Computed values

Task: estimate the PBEsol ΔSCF on r2SCAN+rVV10 geometries result for a surface Ta atom (bonded to 10 Ta, and to 2 C and Mg of the adsorbate; 0.3 Å above the adsorbate-free surface's top heavy atom; one of 3 alike) beside reacted MgCp2 (split into C10H8Mg (on Ta) and 2 × H (on Ta)) on bare Ta(110) (coverage 0.81 per nm²) (remark: its lab check passed, but had no case like this; other products may be lower).
Answer: Ta 4f7/2 binding energy (referenced to the Fermi level, calibrated to one measured line) 22.18 eV and tantalum 4f7/2 core-electron binding energy shift (ΔCEBE) from the same level in the substrate 0.61 eV

Q: What does r2SCAN ΔSCF on r2SCAN+rVV10 geometries give for a surface Ta atom (bonded to 3 N, and to O and C of the adsorbate; level with the adsorbate-free surface's top heavy atom; Ta-N 2.22 to 2.27 Å, Ta-adsorbate O 2.09 Å, Ta-adsorbate C 2.36 Å) beside reacted acetic acid (split into C2H3O (on Ta), O (on Ta) and H (on Ta)) on bare θ-TaN(0001), ending in Ta (coverage 1.12 per nm²) (remark: its lab check passed, but had no case like this; the surface is metastable, as it has a lower form; its calibration, in a metal, may not carry over; other products may be lower)?
A: The Ta 4f7/2 binding energy (referenced to the Fermi level, calibrated to one measured line) is 23.30 eV.

Task: estimate the PBEsol ΔSCF on r2SCAN+rVV10 geometries result for a Ta atom (bonded to 5 F, and to 2 O of the surface) of intact adsorbed TaF5 on amorphous HfO2 with 6.7 OH per nm² (coverage 0.84 per nm²) (remark: its lab check passed, but had no case like this; one small patch, and a learned potential made the glass; its calibration, in a metal, may not carry over; less sure, as electrons probably drifted into a level that the hole pulls down; less sure for a transition metal in a compound).
Answer: Ta 4f7/2 binding energy (referenced to the vacuum level of the adsorbate-free surface, calibrated to one measured line) 32.02 eV